Simulation summary

Q: What does MACE-MPA-0 (machine-learned potential) give for In₂CdSc [P4/mmm, No. 123] (remark: without LO-TO splitting)?
A: The highest zone-center phonon frequency is 180 cm⁻¹.

Q: What does vdW-DF-C09 give for SnLa₂Br₂ [P-3m1, No. 164]?
A: The volume is 33.0 Å³ per atom.

Q: What does r²SCAN give for Rb₂I₃BrF₂ [I4mm, No. 107]?
A: The density is 4.029 g/cm³, the mean distance to the nearest neighbour is 2.586 Å, the lattice constant a is 5.912 Å, the lattice constant c is 15.79 Å and the mean distance from the Rb site to its 4 nearest neighbours is 2.976 Å.

Task: estimate the HSE result for Al₃In₃P₅Sb [P3m1, No. 156] (under biaxial strain of +1.5% in the (10-10) plane).
Answer: density of states within about 0.4 eV of the Fermi level 0.046 states/eV per atom

Task: estimate the DFT-LDA result for Al₇InN₂Sb₆ [Pmm2, No. 25] (lattice parameters set to InAl₇N₂As₆ values).
Answer: density of states within about 0.4 eV of the Fermi level 0.414 states/eV per atom

Q: What does GGA-PBEsol give for CaCdMo2O8 [I-4]?
A: The volume is 12.5 Å³ per atom.

Q: What does rev-vdW-DF2 give for W2MoS4Te2 [Cm] (-1% uniaxial strain along [010])?
A: The theoretical smallest direct gap is 1.260 eV.

Task: estimate the r²SCAN result for Al₂CuNi [Imm2, No. 44].
Answer: density of states within about 0.2 eV of the Fermi level 0.388 states/eV per atom and mean Fermi velocity 6.545 10⁵ m/s